First-principles data

Task: estimate the HSEsol+SOC result for the (010) surface of AgBi2S3F [P21/m] (7.9 Å film).
Answer: conduction band minimum below the vacuum level 4.25 eV

Experiment gives HfO2 (phase not stated) an electron affinity of 2.7 eV.
Task: estimate the HSE12 result for the (110) surface of monoclinic HfO2 (10.8 Å film).
Answer: conduction band minimum below the vacuum level 1.44 eV

Q: What does r2SCAN+SOC give for the (001) surface of ScIrGa2 [P21/m] (4.8 Å film)?
A: The surface formation energy is 1.39 J/m2.

Task: estimate the HSE06 result for Ca3YZr2N6 [C2/m] (remark: doubtful: it includes the strain energy of another functional's geometry).
Answer: enthalpy of formation -1.38 eV atom⁻¹

Q: What does r2SCAN give for Sc3CuAg2Se6 [P-31m]?
A: The m_e* is 0.53 mₑ.

Q: What does PBEsol+D3(BJ) give for the (010) surface of Cd4HgS4Se [Imm2] (8.3 Å film)?
A: The ionisation energy is 5.54 eV.

Q: What does LDA give for a neutral Ba vacancy (VBa) in BaMg2AgGa [I4mm] (25-atom cell, from the pure elements) (remark: doubtful: it includes the strain energy of another functional's geometry)?
A: The formation energy is 3.03 eV.

Task: estimate the WC result for a neutral Si vacancy (VSi) in willemite-II Si3N4 (28-atom cell).
Answer: net μ_spin per cell 4 μB and maximum spin magnetic moment on a single atom 0.585 μB

In the lab, Ca3V2O8 (II, trigonal, R3c) shows a density of 3.172 g/cm³.
Task: estimate the HSE06 result for Ca3V2O8 [C2/m].
Answer: cell length a 9.977 Å, cell parameter along the b axis 5.523 Å, c-axis lattice parameter 6.791 Å, calculated density 3.401 g/cc, mean nearest-neighbour (NN) spacing 1.834 Å and β (conventional cell) 114.0 deg

Q: What does PBEsol give for the (100) surface of CsAc2F7 [Cmmm] (3.9 Å film)?
A: The ionisation energy is 7.53 eV.

Q: What does PBEsol give for Pd4Au4Ag [I4/mmm]?
A: The elastic stiffness c33 is 218.2 GPa, the elastic stiffness c44 is 70.00 GPa, the Poisson's ratio (Hill) is 0.380, the polycrystalline longitudinal sound velocity is 3.979 km/s, the aggregate shear-wave velocity V_S is 1.753 km/s and the Θ_D (elastic) is 234.8 K.

Task: estimate the LDA result for SrPdNiSb2 [P4/nmm].
Answer: mean density of states in a window of roughly ±0.2 eV centred on E_F 0.529 states/eV per atom

Q: What does HSE06 give for a (100) film of WPd3 (about 9 Å thick ({0001} on the underlying hexagonal axes), with Pt for the outermost Pd)?
A: The computed band-gap energy is 0.00 eV.

Task: estimate the PBEsol result for CsBr3 [Pnma].
Answer: volume per atom 38.5 Å³ per atom

Q: What does r2SCAN give for the (100) surface of CrB-type ScSi (9.9 Å film)?
A: The surface formation energy is 1.96 J/m2.

Task: estimate the HSE06 result for a neutral Co-on-Rh antisite in NbRhCo4 [F-43m] (24-atom cell).
Answer: mean density of states in a window of roughly ±0.4 eV centred on E_F 0.472 states/eV per atom, spin polarization near the Fermi level -37.12 %, net μ_spin per cell 30.66 μB and maximum spin magnetic moment on a single atom 2.053 μB

Q: What does HSE06 give for Ni6InGaN [F-43m] (remark: doubtful: it includes the strain energy of another functional's geometry)?
A: The enthalpy of formation is -0.16 eV atom⁻¹.

Task: estimate the BLYP result for a neutral Ag-on-La antisite defect (AgLa) (site 2 of 2) in La5AgS8 [I-4] (28-atom cell, from the pure elements) (remark: doubtful: it includes the strain energy of another functional's geometry).
Answer: formation energy 6.34 eV

Task: estimate the vdW-DF-C09 result for a neutral S vacancy in La3Te2S [P-3m1] (24-atom cell, from the pure elements) (remark: doubtful: it includes the strain energy of another functional's geometry).
Answer: formation energy 5.49 eV

Task: estimate the r2SCAN result for the (001) surface of CrB-type SrGe [Cmcm] (18.6 Å film).
Answer: mean nearest-neighbour (NN) spacing 2.920 Å, film thickness t from the outermost nuclear positions 17.25 Å and closest atom–atom distance 2.523 Å

Task: estimate the PBEsol result for the (110) surface of Ga2SiSe [I-42d] (10.0 Å film).
Answer: surface formation energy 0.70 J/m2

Q: What does LDA give for the (101) surface of CaAuBi2 [P4/nmm] (12.6 Å film) (remark: doubtful: it includes the strain energy of another functional's geometry)?
A: The surface formation energy is 0.68 J/m2.

Q: What does SevenNet-l3i5 (machine-learned potential) give for Sr4NiPd3In4 [Pm]?
A: The volume per atom is 25.2 Å³ per atom.

Q: What does rev-vdW-DF2 give for Sn incorporated on the Bi sublattice (SnBi) in CaCuBi [P4/nmm] (1 in 8)?
A: The mean density of states in a window of roughly ±0.4 eV centred on E_F is 0.195 states/eV per atom.

Task: estimate the r2SCAN result for Mg2AuGaSe4 [I-42m].
Answer: m_e* 0.14 mₑ

Q: What does r2SCAN give for a thin film exposing the (11-20) face of MgCN2 (about 8 Å thick)?
A: The conduction band minimum below the vacuum level is 1.53 eV.

Task: estimate the r2SCAN result for Ca incorporated on the Y sublattice (CaY) in Y2ScIn3Se6 [C2/m] (1 in 6) (remark: doubtful).
Answer: substitution energy E_sub 0.85 eV

Measurements on U2O2Cl5 (phase not stated) find a formation enthalpy of -2197.4 kJ/mol (single crystal, 298.15 K, solution calorimetry).
Q: What does PBEsol give for U2O2Cl5 [Cmmm]?
A: The enthalpy of formation is -2.20 eV atom⁻¹.

Task: estimate the PET-OMAD-S (machine-learned potential) result for a neutral Al vacancy in SrAlSi2 [P-3m1] (32-atom cell, from the pure elements).
Answer: formation energy 2.48 eV

Task: estimate the PET-OMat-S+D3(BJ) (machine-learned potential) result for Br substituting for S (site 1 of 6) in Sb2S3 [P-1] (1 in 24) (remark: doubtful: it relaxed to a cell whose proportions differ from the given one's by over 8%).
Answer: substitution energy E_sub -0.19 eV

Task: estimate the PBEsol result for the (10-10) surface of MnNi3Ga2 [P-3m1] (7.0 Å film).
Answer: mean nearest-neighbour (NN) spacing 2.397 Å, film thickness t from the outermost nuclear positions 5.735 Å and closest atom–atom distance 2.323 Å

Q: What does r2SCAN give for a neutral Ga-on-Ru antisite defect (GaRu) in RuPdGa2 [Fm-3m] (32-atom cell)?
A: The mean density of states in a window of roughly ±0.4 eV centred on E_F is 0.433 states/eV per atom.